DFT results

C7H5KOS in C2/c, electrons
functional: r2SCAN + spin-orbit coupling
thermoelectric power (TEP) at 900 K with doping of 1e+18 per cubic centimetre: -720 μV K⁻¹
thermoelectric power (TEP) at 900 K with doping of 1e+19 per cubic centimetre: -521 μV K⁻¹
thermoelectric power (TEP) at 900 K with doping of 1e+20 per cubic centimetre: -324 μV K⁻¹
thermoelectric power (TEP) at 900 K with doping of 1e+21 per cubic centimetre: -138 μV K⁻¹

SrP in P-62m
functional: r2SCAN+rVV10
rms vibrational amplitude of strontium along a single axis at T = 0 K: 0.042 angstrom
rms vibrational amplitude of phosphorus along a single axis at T = 0 K: 0.054 angstrom